Calculated properties

Mn₂Ni₃Ge [P4/nmm, #129] / r2SCAN / formation energy -0.28 eV/atom
TiP-type hafnium monophosphide [P6₃/mmc, #194] / r2SCAN / formation energy -1.44 eV/atom
yttrium monoaluminate (YAlO₃) [Pnma, #62] / r2SCAN / formation energy -3.64 eV/atom; vs measured: formation enthalpy -1813.4 kJ/mol (perovskite, 298 K)
manganese(I) chloride (MnCl) [Pm-3m, #221] / r2SCAN+U+rVV10 / formation energy -0.33 eV/atom
LaMnAsO [Cmcm, #63] / r2SCAN+rVV10 / formation energy -1.85 eV/atom
Mo₃Mn₄P₄ [Amm2, #38] / r2SCAN / formation energy -0.51 eV/atom
Cr₃WO₆ [R-3, #148] / r2SCAN+U / formation energy -2.17 eV/atom
Li₂MgF₄ [Imma, #74] / r2SCAN / formation energy -3.43 eV/atom
Sr₃AlO₄F [I4/mcm, #140] / r2SCAN / formation energy -3.35 eV/atom
CrVO₃ [Cmcm, #63] / r2SCAN+U / formation energy -2.23 eV/atom
sodium ferrite (NaFeO₂) [I-42d, #122] / r2SCAN / formation energy -1.78 eV/atom; vs measured: Na2Fe2O4 (phase not stated): formation enthalpy -1330.5 kJ/mol (298 K)
Mn4Ru2TlTe2 [I4/mmm] / r2SCAN / formation energy -0.27 eV/atom
MnGe [P213] / r2SCAN / formation energy -0.07 eV/atom
ZnTh(BO₃)₂ [I-42d, #122] / r2SCAN / formation energy -2.84 eV/atom
alpha-yttrium sulfofluoride [P4/nmm, #129] / r2SCAN / formation energy -3.35 eV/atom
La₂Co₂Br [P-6m2, #187] / r2SCAN / formation energy -0.73 eV/atom